First-principles data

1. BrCdCl5KSb (P1): DFT (PBEsol) calculated minimum direct energy gap 3.304 eV
2. LuZrCu2Ga2 (P-6m2): PET-MAD-S 1.6 (machine-learned potential) bulk modulus B0 99 GPa
3. TaMoVCrC2 (P4mm), +1% uniaxial strain along [110]: MS2 D(E) averaged from about 0.2 eV below to about 0.2 eV above EF 0.506 states/eV per atom
4. gamma′-AlPt3: DFT (PBEsol) lowest zone-centre optic mode frequency (negative when imaginary) 103.4 cm^-1